DFT results

β-phase Si₃N₄ (0001) surface with areal densities of 6.0 NH₂/nm² and 6.0 NH/nm², gain peak (mostly the twist of NH2 bonded to two Si; the lower in wavenumber of 2 such) in the infrared difference spectrum (after less before, reacting groups only, field normal to the surface, 20 cm-1 line width) of the step N-MoF5* + NH3 → N-MoF4(NH2)* + HF (earlier: MoF6 binds at N-H and loses F as HF; one surface proton had also moved), 1.5 nm² cell | r2SCAN+rVV10 (remark: not checked against measurements; the product may have lower forms) | gain in integrated IR intensity per cell, taken as that of one line of matching height: 140 km/mol
hydroxylated monoclinic HfO2(-111), with 2.3 terminal OH and 2.3 bridging OH per nm², gain peak (mostly the antisymmetric C-H stretch of CH3 bonded to N) in the infrared difference spectrum (after less before, reacting groups only, field normal to the surface, 20 cm-1 line width) of the step O-H* + SiMe2(NMe2)2 → O-SiMe2(NMe2)* + HNMe2, 1.3 nm² cell | r2SCAN+rVV10 (remark: not checked against measurements; the product may have lower forms) | gain in integrated IR intensity per cell, taken as that of one line of matching height: 8.2 km/mol
a-SiO₂ terminated by OH at an areal density of 4.1 nm⁻², gain peak (mostly the antisymmetric deformation of CH3 bonded to Si) in the infrared difference spectrum (after less before, reacting groups only, field normal to the surface, 20 cm-1 line width) of the step O-H* + SiMe3Cl → O-SiMe3* + HCl, 1.5 nm² cell | r2SCAN+rVV10 (remark: not checked against measurements; one small patch, and a learned potential made the glass; the product may have lower forms) | gain in integrated IR intensity per cell, taken as that of one line of matching height: 4.4 km/mol
H-terminated Si₀.₅Ge₀.₅(100)-(2×1) (one H per dimer atom), gain peak (mostly the Ge-H stretch of GeH bonded to Ge and two Si) in the infrared difference spectrum (after less before, reacting groups only, field normal to the surface, 20 cm-1 line width) of the step Si-H* + Hf(NMe2)4 → Si-Hf(NMe2)3* + HNMe2, 1.2 nm² cell | r2SCAN+rVV10 (remark: not checked against measurements; this method's intensities are noisy on Si and Ge, and weak ones by twofold or more; one random arrangement of the alloy; the product may have lower forms) | gain in integrated IR intensity per cell, taken as that of one line of matching height: 12 km/mol
pristine Cu(111) slab, gain peak (mostly the bend of NH bonded to C and two Cu) in the infrared difference spectrum (after less before, reacting groups only, field normal to the surface, 20 cm-1 line width) of the step aniline → NHPh* + H* (aniline dissociates at a bond to H), 0.9 nm² cell | r2SCAN+rVV10 (remark: not checked against measurements; the product may have lower forms) | gain in integrated IR intensity per cell, taken as that of one line of matching height: 3.9 km/mol
otherwise H-covered Si(001)-2×1, gain peak (mostly the Si-H stretch of SiH2 bonded to Cl and Ge) in the infrared difference spectrum (after less before, reacting groups only, field normal to the surface, 20 cm-1 line width) of the step SiH2Cl2(g) → SiH2Cl* + Cl* (at neighbouring atoms of two dimers in one row (bare Ge and bare Ge)), 2.4 nm² cell | r2SCAN+rVV10 (remark: not checked against measurements; this method's intensities are noisy on Si and Ge, and weak ones by twofold or more; the product may have lower forms) | gain in integrated IR intensity per cell, taken as that of one line of matching height: 28 km/mol
Ge(100)-(2×1), with one OH and one H on each dimer, and every OH on the same side of the row, gain peak (mostly the Ge-H stretch of GeH bonded to three Ge) in the infrared difference spectrum (after less before, reacting groups only, field normal to the surface, 20 cm-1 line width) of the step O-H* + MoO2Cl2 → O-MoO2Cl* + HCl, 1.3 nm² cell | r2SCAN+rVV10 (remark: not checked against measurements; this method's intensities are noisy on Si and Ge, and weak ones by twofold or more; the product may have lower forms) | gain in integrated IR intensity per cell, taken as that of one line of matching height: 4.4 km/mol
bare Ru(0001), gain peak (mostly the bend of CH bonded to two C and Ru) in the infrared difference spectrum (after less before, reacting groups only, field normal to the surface, 20 cm-1 line width) of the step aniline → NHPh* + H* (aniline dissociates at a bond to H), 1.0 nm² cell | r2SCAN+rVV10 (remark: not checked against measurements; the product may have lower forms) | gain in integrated IR intensity per cell, taken as that of one line of matching height: 1.3 km/mol